yttrium impurity at the CSL Σ9 (221)[1$\bar{1}$0] symmetric tilt boundary in fcc copper, segregation site: most open Cu, boundary area per solute atom = 0.77 nm²
functional: DFT (r2SCAN)
remark: this method missed its lab check
solute binding energy relative to a substitutional site in bulk Cu, negative if bound: -1.32 eV